| Compound | Symmetry | Functional | Result |
|---|---|---|---|
| CdCs2I2Cl2 | I4/mmm, tetragonal | HSE06 | calculated smallest direct gap 3.41 eV |
| NbO2F | P3m1, trigonal | r2SCAN | high-frequency dielectric constant ε∞ 3.82; min. optical phonon freq. 43 cm⁻¹; max. Gamma-point phonon frequency (incl. LO/TO splitting) 964 cm⁻¹; maximum principal refractive index n_max 2.23; largest principal component of the Born dynamical charge on niobium 9.76 e |
| InMg2Li2 | I4/m, tetragonal | r2SCAN | net magnetization 0.00 μ_B/atom |
| KCO3 | P-1, triclinic | PBEsol | formation enthalpy -1.52 eV/atom |
| sulvanite-type VCu3Se4 | - | phonons at Γ and the response to a field (r2SCAN) | DC dielectric constant specified in the AMSET settings 8.2; effective polar-mode energy Epo 23 meV |
| BeN3Br | C2/m, monoclinic | r2SCAN+rVV10 | min. optical phonon freq. 43 cm⁻¹; max. Gamma-point phonon frequency (incl. LO/TO splitting) 2416 cm⁻¹; total hyperbolic bandwidth 393 cm⁻¹; lowest polar transverse optical phonon frequency ωTO 294 cm⁻¹ |
| InNbTi2 | Fm-3m, cubic | r2SCAN | atomic volume 18.1 Å³/atom |
| BiAsTeS2 | R3m | r2SCAN | high-frequency dielectric constant ε∞ 18.75 |
| perovskite SrHfS3 | Pnma | r2SCAN | atomic volume 22.8 Å³/atom |
| BiCs3TeO6 | R3m, rhombohedral | HSE06 | calculated band gap Eg 2.90 eV |
| Ga2ZnCa2 | Cmcm, orthorhombic | r2SCAN | hyperbolic bandwidth 0.00 eV; C*ab 12; L* colour parameter 84; a* 0.00; CIE 1976 colour parameter b* 12; minimum plasma frequency over polarization directions 1.29 eV |
| K4Te3 | R-3m, rhombohedral | HSE06 | calculated band gap Eg 2.04 eV |